Calculated properties

Compound; System; Functional; Nearest-neighbor Gd-Sb distance (charge state 0) [Å]; Gd off-site displacement, q = 0 [Å]
gallium(III) antimonide; Gd substituting for Ga; DD-RSH-CAM; 2.93; 2.22